Calculated properties

Task: estimate the result of a mean-field microkinetic model on RPBE//rev-vdW-DF2 (worse than guessing on published processes) for thermally activated atomic layer deposition of Ru on the (10-11) face of ruthenium from bis(ethylcyclopentadienyl)ruthenium(II), followed by O2 and then H2 (doses: 10 Pa for 2 s then 100 Pa for 10 s then 100 Pa for 10 s, with 5 s purges) (remark: this model missed its lab check; the model has no sink for the precursor's carbon, so any that stays limits growth; saturation is unsure, as dense layers rebuild the surface; no growth of Ru; that may be false, as this functional puts deposition too far uphill).
Answer: net Ru growth per cycle (100 °C) 0.00 atoms/nm² and net Ru growth per cycle (200 °C) 0.00 atoms/nm²